Simulation summary

Crystal & System & Method & Remark & Reverse barrier height, Eb,rev, from products at infinite separation on the surface [eV] \\
\hline
the reaction BH3* + Cl* → BH2* + HCl* on Mo(110) precovered with 5.3 Cl per nm² & 1.12 nm² cell & rev-vdW-DF2 & this method missed its lab check on clean surfaces' barriers; the layer rearranges into a higher form than its reference, and a lower one may exist; an adsorbed state may be short-lived & 0.44 \\